crystal	space group	theory	formation energy from the elements [eV atom⁻¹]
triclinic Pt2La3CaSi2	P1, #1	PBEsol	-0.87